First-principles data

According to B3LYP-D4/C-PCM with 12 explicit outer waters, [MoO(HO<sub>2</sub>)(O<sub>2</sub>)<sub>2</sub>(H<sub>2</sub>O)]⁻ in aqueous solution (roughly pentagonal bipyramidal, singlet, ligand bound by 5 O, protonated at O; ligand, in any protonation state: peroxide) has a mean bond length from Mo to the ligand's O of 1.964 Å, a mean bond length from Mo to oxo of 1.695 Å, a mean bond length from Mo to water of 2.415 Å, a number of hydrogen bonds donated to the outer waters of 3 and a number of hydrogen bonds accepted from the outer waters of 8.